the Ga2Au2MgSr (10-10) surface [P-3m1] (thickness t = 7.7 Å) was studied in PBEsol, where its surface formation energy equals 0.98 J/m2.
the NbZr5C6 (010) surface [C2/m] (thickness t = 14.7 Å) was studied in PBEsol, where its surface formation energy equals 3.43 J/m2.
the InCu4Pd7 (001) surface [P-1] (thickness t = 13.2 Å) was studied in WC (remark: doubtful: it includes the strain energy of another functional's geometry), where its surface formation energy equals 1.79 J/m2.
Within HSE06, the (100) surface of LaPd4Sn2 [P42/mnm] (4.0 Å film) (remark: doubtful: it includes the strain energy of another functional's geometry) is found to have a surface formation energy of 1.32 J/m2.